{"compound": "GeSi7", "space_group": "No. 25", "system": "external pressure of 1 GPa", "method": "DFT-LDA", "lowest optical phonon at the zone centre (negative if imaginary) [cm⁻¹]": 107.3}
{"compound": "cubic perovskite ZrPbO3", "system": "external pressure of 4 GPa", "method": "PET-OMat-S (machine-learned potential)", "lowest optical phonon at the zone centre (negative if imaginary) [cm⁻¹]": -128.3}
{"compound": "ZnIn", "space_group": "Pmma", "system": "on the lattice of MgZn", "method": "DFT (PBE)", "lowest optical phonon at the zone centre (negative if imaginary) [cm⁻¹]": 51.85}
{"compound": "rock-salt NaBr", "space_group": "No. 225", "system": "+3% equibiaxial strain in (001)", "method": "PET-OMat-S (machine-learned potential)", "lowest optical phonon at the zone centre (negative if imaginary) [cm⁻¹]": 88.72}
{"compound": "Ga2PSb", "space_group": "No. 156", "system": "keeping the In2PSb lattice", "method": "DFT (PBE)", "lowest optical phonon at the zone centre (negative if imaginary) [cm⁻¹]": 57.62}
{"compound": "NbAu", "space_group": "P4/mmm", "method": "MACE-MPA-0 (machine-learned potential)", "lowest optical phonon at the zone centre (negative if imaginary) [cm⁻¹]": 94.35}
{"compound": "SnHfSi2O8", "space_group": "No. 119", "method": "DFT (PBEsol)", "lowest optical phonon at the zone centre (negative if imaginary) [cm⁻¹]": 134.5}
{"compound": "Zr2N2ClBr", "space_group": "No. 25", "system": "+1.6% equibiaxial strain in (001)", "method": "PBE+D3(BJ)", "lowest optical phonon at the zone centre (negative if imaginary) [cm⁻¹]": 57.75, "mean electronic relative permittivity": 5.720}